{"compound": "ferroelectric orthorhombic HfO2", "system": "(Si_Hf + C_O) complex, charge-state-specific ground-state geometry", "method": "hybrid DFT (HSE06)", "remark": "not checked against measurements", "change in defect formation energy at -1.5% volumetric strain under hydrostatic deformation, charge state +2, Fermi level at the VBM [meV]": 1, "change in defect formation energy at +1.5% volumetric strain under hydrostatic deformation, charge state +2, Fermi level at the VBM [meV]": -45, "change in defect formation energy at -2% biaxial strain in the (001) plane for charge state +2, with the Fermi level at the VBM [meV]": 267, "change in defect formation energy at +2% biaxial strain in the (001) plane for charge state +2, with the Fermi level at the VBM [meV]": -437, "ΔE^f (q = +2, EF = Ev, σ ∥ [100], ε = -1%) [meV]": 210, "ΔE^f (q = +2, EF = Ev, σ ∥ [100], ε = +1%) [meV]": -228}
{"compound": "Si-I", "system": "Sc_i center, charge-state-specific ground-state geometry", "method": "hybrid DFT (HSE06)", "remark": "the spin is unsure", "change in defect formation energy at -1.5% volumetric strain under hydrostatic deformation, charge state +1, Fermi level at the VBM [meV]": 128, "change in defect formation energy at +1.5% volumetric strain under hydrostatic deformation, charge state +1, Fermi level at the VBM [meV]": -122, "strain-induced change in formation energy of the defect in charge state +1 with the Fermi level at the valence band maximum, most favourable orientation, (001) biaxial strain of -2% [meV]": 250, "strain-induced change in formation energy of the defect in charge state +1 with the Fermi level at the valence band maximum, most favourable orientation, (001) biaxial strain of +2% [meV]": -72, "change in defect formation energy at -1% strain under uniaxial stress along [110] for charge state +1, most favorable orientation, Fermi level at the VBM [meV]": 113, "change in defect formation energy at +1% strain under uniaxial stress along [110] for charge state +1, most favorable orientation, Fermi level at the VBM [meV]": -25}